Simulation summary

Formula & System & Functional & Remark & Arrhenius activation energy of the reaction from the adsorbed state (250 °C) [eV] & Log10 of the rate constant of the reaction from the adsorbed state in s⁻¹ (250 °C) & Log10 of the reverse rate constant in s⁻¹ (250 °C) & Log10 of the forward rate per site in s⁻¹, ignoring the reverse reaction (250 °C) \\
\hline
amorphous SiO$_2$ surface with a Si-CH$_3$ density of 4.1 nm⁻² & reaction SiMe3(NMe2) → SiMe3* + NMe2* (opening one of the surface's Si-O bonds; SiMe3(NMe2) = (dimethylamino)trimethylsilane), surface cell area 1.45 nm², p = 10 Pa & transition-state theory on ωB97M-V//r²SCAN+rVV10 & r2SCAN+rVV10 missed its lab check on sticking probabilities; a higher saddle may lie on the way; an unconfirmed saddle; may include the release of crowding strain; one patch of a glass that a learned potential made; the slab may have a lower form; with estimated vibrations & 1.49 & -3.4 & 12.2 & -10.7 \\